formula & space group & functional & volume [Å³ per atom] \\
\hline
CSi7 & P-43m, No. 215 & GFN1-xTB (tight binding) & 18.9 \\